First-principles data

Calculations on the reaction Al* + 3 F* + 3 Zn(C2H5)2(g) → Al vacancy + Al(C2H5)3(g) + 3 ZnF(C2H5)(g) at a top Al atom (originally bonded to 6 F) on alpha-AlF3 (01-12), 6-fold coordinated site (in-plane supercell area: 1.92 nm2) with ωB97M-V//r²SCAN+rVV10 (remark: r2SCAN+rVV10 missed its lab check on which materials etch) yield a ΔE_rxn per atom removed (overall reaction) of 7.82 eV.